DFT results

- (001)-oriented Mn$_{6}$Co$_{5}$Pt surface in Immm, 12.1 Å thick film: HSE (remark: doubtful: the cells may be in different spin or electronic states, so their differences needn't come from the stated change) magnetic moment 2.63 μB per atom
- VSn$_{3}$Se$_{8}$ in P$\bar{3}$m1: rev-vdW-DF2 magnetic moment 0.10 μB per atom
- BaLaCo$_{2}$O$_{5}$ in P4/mmm: HSE03 magnetic moment 0.77 μB per atom
- (010)-oriented Ca$_{2}$CrNbO$_{6}$ surface in P2$_{1}$/c, 11.0 Å thick film: r²SCAN (remark: not the ground state) magnetic moment 0.30 μB per atom